DFT results

- PdSr₂ (space group Pnma, #62), r2SCAN-relaxed structure, b < a < c: GGA-PBEsol product ρλ of resistivity and mean free path (constant mean free path, along a) 43.5 ×10⁻¹⁶ Ω m², product ρλ of resistivity and mean free path (constant mean free path, along b) 46.6 ×10⁻¹⁶ Ω m², product ρλ of resistivity and mean free path (constant mean free path, along c) 36.6 ×10⁻¹⁶ Ω m², product ρλ of resistivity and mean free path (constant mean free path, from the conductivity's mean over directions) 41.8 ×10⁻¹⁶ Ω m²
- Ca3Ir4Ge4 (space group I-43m), r2SCAN structure: r2SCAN+SOC product ρλ of resistivity and mean free path (constant mean free path) 33.1 ×10⁻¹⁶ Ω m²
- Co₂LaB₂ (space group I4/mmm, #139), relaxed using the r2SCAN functional: HSE product ρλ of resistivity and mean free path (constant mean free path, along a) 17.7 ×10⁻¹⁶ Ω m², product ρλ of resistivity and mean free path (constant mean free path, along c) 13.0 ×10⁻¹⁶ Ω m², product ρλ of resistivity and mean free path (constant mean free path, from the conductivity's mean over directions) 15.8 ×10⁻¹⁶ Ω m²
- In₅IrLa (space group P4/mmm, #123), relaxed using the r2SCAN functional: LAK product ρλ of resistivity and mean free path (constant mean free path, along a) 16.6 ×10⁻¹⁶ Ω m², product ρλ of resistivity and mean free path (constant mean free path, along c) 26.2 ×10⁻¹⁶ Ω m², product ρλ of resistivity and mean free path (constant mean free path, from the conductivity's mean over directions) 18.9 ×10⁻¹⁶ Ω m²
- TiPt8 (space group I4/mmm): r2SCAN+SOC (remark: not checked against measurements) product ρλ of resistivity and mean free path (constant mean free path, along a) 9.45 ×10⁻¹⁶ Ω m², product ρλ of resistivity and mean free path (constant mean free path, along c) 7.99 ×10⁻¹⁶ Ω m², product ρλ of resistivity and mean free path (constant mean free path, averaged over directions) 8.91 ×10⁻¹⁶ Ω m²
- RhMg₂ (space group I4/mmm, #139): r2SCAN+SOC (remark: not checked against measurements) product ρλ of resistivity and mean free path (constant mean free path, along a) 15.0 ×10⁻¹⁶ Ω m², product ρλ of resistivity and mean free path (constant mean free path, along c) 10.7 ×10⁻¹⁶ Ω m², product ρλ of resistivity and mean free path (constant mean free path, averaged over directions) 13.2 ×10⁻¹⁶ Ω m²
- Heusler AlHfPd₂, relaxed using the r2SCAN functional: HSE (remark: the lattice has imaginary phonons at 295 K in one or more functionals) product ρλ of resistivity and mean free path (constant mean free path) 11.6 ×10⁻¹⁶ Ω m²
- CuAu-type InMg, relaxed using the r2SCAN functional: LAK product ρλ of resistivity and mean free path (constant mean free path, along a) 7.86 ×10⁻¹⁶ Ω m², product ρλ of resistivity and mean free path (constant mean free path, along c) 8.58 ×10⁻¹⁶ Ω m², product ρλ of resistivity and mean free path (constant mean free path, from the conductivity's mean over directions) 8.09 ×10⁻¹⁶ Ω m²
- ZrNi2 (space group Fd-3m), r2SCAN structure: HSE (remark: the lattice has imaginary phonons at 295 K in one or more functionals) product ρλ of resistivity and mean free path (constant mean free path) 13.3 ×10⁻¹⁶ Ω m²
- GaLi₂ (space group Cmcm, #63), r2SCAN-relaxed structure, c < a < b: HSE product ρλ of resistivity and mean free path (constant mean free path, along a) 17.0 ×10⁻¹⁶ Ω m², product ρλ of resistivity and mean free path (constant mean free path, along b) 21.4 ×10⁻¹⁶ Ω m², product ρλ of resistivity and mean free path (constant mean free path, along c) 11.9 ×10⁻¹⁶ Ω m², product ρλ of resistivity and mean free path (constant mean free path, from the conductivity's mean over directions) 15.8 ×10⁻¹⁶ Ω m²
- Mo₂TaB₂ (space group P4/mbm, #127), relaxed using the r2SCAN functional: GGA-PBEsol product ρλ of resistivity and mean free path (constant mean free path, along a) 9.64 ×10⁻¹⁶ Ω m², product ρλ of resistivity and mean free path (constant mean free path, along c) 10.9 ×10⁻¹⁶ Ω m², product ρλ of resistivity and mean free path (constant mean free path, from the conductivity's mean over directions) 10.0 ×10⁻¹⁶ Ω m²
- Hf5GaSn3 (space group P63/mcm), r2SCAN structure: GGA-PBEsol product ρλ of resistivity and mean free path (constant mean free path, along a) 31.7 ×10⁻¹⁶ Ω m², product ρλ of resistivity and mean free path (constant mean free path, along c) 12.1 ×10⁻¹⁶ Ω m², product ρλ of resistivity and mean free path (constant mean free path, from the conductivity's mean over directions) 20.6 ×10⁻¹⁶ Ω m²
- Ga₂Au₃Rb (space group Pnma, #62), r2SCAN-optimized geometry with lattice parameters b < c < a: GGA-PBEsol product ρλ of resistivity and mean free path (constant mean free path, along a) 33.6 ×10⁻¹⁶ Ω m², product ρλ of resistivity and mean free path (constant mean free path, along b) 19.9 ×10⁻¹⁶ Ω m², product ρλ of resistivity and mean free path (constant mean free path, along c) 53.6 ×10⁻¹⁶ Ω m², product ρλ of resistivity and mean free path (constant mean free path, from the conductivity's mean over directions) 30.4 ×10⁻¹⁶ Ω m²
- SnAuLi₂ (space group F4̄3m, #216), relaxed using the r2SCAN functional: r2SCAN+SOC product ρλ of resistivity and mean free path (constant mean free path) 12.4 ×10⁻¹⁶ Ω m²
- Rh₂KP₂ (space group I4/mmm, #139), relaxed using the r2SCAN functional: r2SCAN+SOC product ρλ of resistivity and mean free path (constant mean free path, along a) 16.6 ×10⁻¹⁶ Ω m², product ρλ of resistivity and mean free path (constant mean free path, along c) 346 ×10⁻¹⁶ Ω m², product ρλ of resistivity and mean free path (constant mean free path, from the conductivity's mean over directions) 24.3 ×10⁻¹⁶ Ω m²
- α-Bi₂Rh, r2SCAN-relaxed structure, b < a < c: LAK product ρλ of resistivity and mean free path (constant mean free path, from the conductivity's mean over directions) 66.8 ×10⁻¹⁶ Ω m²